DFT results

reaction Ti(CH3CH(CH3)OH)(CH3CH(CH3)O)3(NH)* → Ti(CH3CH(CH3)O)3(NH)* + CH3CH(CH3)OH* on N/Ti-terminated TiN(100) / rev-vdW-DF2 (remark: this method puts whole depositions too far uphill) / surface reaction energy ΔE, each adsorbate in its own cell -0.10 eV
layered hexagonal phase of GaN containing calcium at 12.5% and titanium at 12.5% of the cation sites, constrained to stay flat, stress-free, one quasi-random Ga36Ca6Ti6N48 cell / DFT (r2SCAN) (remark: not checked against measurements) / energy relative to the wurtzite phase 310.2 meV per formula unit
organosilicate glass (SiCOH) with CH2 as a quarter of its bridges (modelled as Si32C16O48H32), reaction Si-O + NH3 → Si-NH2 + H-O of one molecule with one Si-O bond, at one 1.62 Å bond picked as typical, with the attacked Si bonded to 4 O, and the leaving O to 2 Si at an angle of 144° to the bond, in the product / r²SCAN+rVV10 (remark: the glass is a bond-switching model) / d(Si–O) between the attacked and leaving atoms 2.14 angstrom / internuclear distance r between the attacked silicon and the nitrogen of the attacking molecule 1.71 angstrom / r(N_mol···H_transferred) 3.24 angstrom / O···H distance (leaving atom to transferred atom) 0.98 angstrom
the reaction SiI3* → SiI2* + I* on Si-terminated NbSi2(10-12) / r²SCAN+rVV10//rev-vdW-DF2 (remark: not checked against measurements; the surface itself rearranges) / surface reaction energy ΔE, each adsorbate in its own cell -0.92 eV
gas-phase dissociation TeMe(vinyl)⁻ (in loosely held pieces) → Te(vinyl) + CH3⁻ / ωB97M-V//ωB97X-D3(BJ) (remark: not checked against measurements; the ion is at best metastable) / reaction energy for dissociation at 0 K 1.94 eV
wurtzite AlN containing 33.3 at.% gallium relative to total cations, stress-free, one quasi-random Al32Ga16N48 cell / hybrid DFT (HSE06) / low-frequency dielectric constant for E ⊥ c, clamped cell 8.22 / ε_zz (static, z ∥ c) at constant strain 9.44
SiCl₄ adsorbate on the clean (111) surface of copper, coverage 1.14 per nm², intact / r²SCAN+rVV10 (remark: at best metastable, as a reacted form is lower in r2SCAN+rVV10) / nearest nonbonded approach of adsorbate Cl to surface Cu 3.17 angstrom / largest Si-Cl bond length change upon adsorption 0.005 angstrom
otherwise H-covered Ge(001)-2×1, reaction SiH3* + H* → SiH2* + H2(g) (elimination from an adsorbed fragment; the group's H leaves with the other site's H) at the two atoms of one dimer (Ge-SiH3 and Ge-H), 2.56 nm² cell / RPBE//r²SCAN+rVV10 (remark: not checked against measurements) / E_rxn to the isolated products, best site sampled 1.02 eV